Simulation summary

At the DFT-HSE06 level, PtPdSi (space group Pnma) shows a theoretical E<sub>gap</sub> of 0.00 eV.
At the DFT-r2SCAN level, MnSc<sub>6</sub>As<sub>2</sub> (space group P-62m) shows a saturation magnetization of 0.095 T and a spin polarization at the Fermi level of 41 %.
At the r2SCAN+rVV10 level, PdY<sub>6</sub>Te<sub>5</sub> (space group C2/m) shows a V/N of 28.7 A^3/atom.
According to DFT-r2SCAN, SrCuGe2 (space group Cmcm) has an electronic density of states at the Fermi level N(E<sub>F</sub>) of 0.32 per eV per atom.
At the DFT-r2SCAN level, BaPd3Rh4O12 (space group Im-3) shows an average QTAIM atomic volume of Ba of 18.3 Å^3, an average QTAIM atomic volume of Pd of 13.2 Å^3, an average QTAIM atomic volume of Rh of 11.0 Å^3 and an average QTAIM atomic volume of O of 9.8 Å^3.
According to DFT-r2SCAN, SrPd2In2 (space group I4/mmm) has a Pd 4d orbital occupancy per atom of 9.4, an E<sub>F</sub>-referenced center of mass of the occupied Pd 4d partial DOS of -3.05 eV, an In 5s orbital occupancy per atom of 1.3, an E<sub>F</sub>-referenced center of mass of the occupied In 5s partial DOS of -5.70 eV, an In 5p orbital occupancy per atom of 2.2 and an E<sub>F</sub>-referenced center of mass of the occupied In 5p partial DOS of -2.41 eV.
At the r2SCAN+rVV10 level, DyCe<sub>2</sub>K<sub>3</sub>Se<sub>6</sub> (space group C2/m) shows a Se 4p orbital occupancy per atom of 4.8 and a VBM-referenced center of mass of the occupied Se 4p partial DOS of -2.71 eV.
At the r2SCAN+rVV10 level, C13H17BO3 (space group P-1) shows an average QTAIM atomic volume of C of 9.7 Å^3, an average QTAIM atomic volume of H of 6.9 Å^3, an average QTAIM atomic volume of B of 2.1 Å^3 and an average QTAIM atomic volume of O of 16.9 Å^3.
According to r2SCAN shifted to the HSE06 gap, CeBaCs<sub>2</sub>O<sub>4</sub> (space group P2/m) has a refractive index at 589 nm at 40° to the c axis of 1.90, a real part of the refractive index for E ∥ b at 589 nm of 1.98 and a RI at 589 nm (vibration direction 21° from a) of 2.04.
According to DFT-r2SCAN, Ag<sub>2</sub>Cu<sub>5</sub> (space group I4/mmm) has an unscreened free-carrier plasma energy ħω_p of 8.70 eV, a smallest eigenvalue of the unscreened plasma frequency tensor of 8.11 eV, a −ε<sub>1</sub>/ε<sub>2</sub> at 633 nm of 1.9, a solar absorptivity of the opaque material of 17 %, a visible light transmission (VLT) through a 10 nm film of 42 % and a spectral extent of optical hyperbolicity of 0.00 eV.
According to DFT-r2SCAN, InSc<sub>2</sub>YO (space group P4/mmm) has an In 5p orbital occupancy per atom of 2.7, an E<sub>F</sub>-referenced center of mass of the occupied In 5p partial DOS of -2.32 eV, an O 2p orbital occupancy per atom of 4.9 and an E<sub>F</sub>-referenced center of mass of the occupied O 2p partial DOS of -6.85 eV.
At the DFT-r2SCAN level, Al<sub>4</sub>GaAu<sub>2</sub>La (space group P4/nmm) shows a CIE L* of 75, a CIELAB a* of 0.00, a yellowness (b*) of -2 and a colour coordinate C* (CIELAB) of 2.